First-principles data

When NiCoMn2 (Cmmm, No. 65) is calculated with PBEsol, the volume per atom is 10.3 Å^3/atom. We ran RPA@r²SCAN on TaV5 (P-3m1) and found that its formation energy per atom is 0.01 eV atom⁻¹.